With RPBE on r2SCAN geometries, we obtain for dissolved Os in Ti5Si3 (P63/mcm) (rich limits set by the pure elements or spontaneous vacancies, ignoring other compounds) (remark: the same calculation in r2SCAN missed its lab check) an equilibrium activation energy of diffusion by Ti vacancies, from its most stable site (Ti-rich) of 6.04 eV and an equilibrium activation energy of diffusion by Ti vacancies, from its most stable site (Si-rich) of 4.32 eV.
Calculations on niobium impurity atoms dissolved in TiSi$_{2}$ (Cmcm) (element-rich limits at μ$_{i}$ = μ$_{i}$(pure element) or where a vacancy formation energy reaches zero, other compounds neglected) with optB86b-vdW on r2SCAN geometries (remark: the same calculation in r2SCAN missed its lab check; this route is in doubt) yield an equilibrium activation energy of diffusion by Ti vacancies, from its most stable site (Ti-rich) of 8.24 eV and an equilibrium activation energy of diffusion by Ti vacancies, from its most stable site (Si-rich) of 6.28 eV.
Calculations on dissolved Cd in TiC (Fm-3m) (rich limits set by the pure elements or spontaneous vacancies, ignoring other compounds) with DFT (r2SCAN) (remark: this method missed its lab check; this route is in doubt) yield an equilibrium activation energy of diffusion by Ti vacancies, from its most stable site (Ti-rich) of 8.88 eV and an equilibrium activation energy of diffusion by Ti vacancies, from its most stable site (C-rich) of 6.48 eV.
With PBEsol on r2SCAN geometries, we obtain for dissolved Cr in Ti2N (P42/mnm) (rich limits set by the pure elements or spontaneous vacancies, ignoring other compounds) (remark: the same calculation in r2SCAN missed its lab check) an equilibrium activation energy of diffusion by Ti vacancies, from its most stable site (Ti-rich) of 6.65 eV and an equilibrium activation energy of diffusion by Ti vacancies, from its most stable site (N-rich) of 4.44 eV.
Calculations on scandium impurity atoms dissolved in TiB$_{2}$ (P6/mmm) (element-rich limits at μ$_{i}$ = μ$_{i}$(pure element) or where a vacancy formation energy reaches zero, other compounds neglected) with PBEsol on r2SCAN geometries (remark: the same calculation in r2SCAN missed its lab check; may not be converged with the cell's size; this route is in doubt) yield an equilibrium activation energy of diffusion by Ti vacancies, from its most stable site (Ti-rich) of 11.88 eV and an equilibrium activation energy of diffusion by Ti vacancies, from its most stable site (B-rich) of 8.50 eV.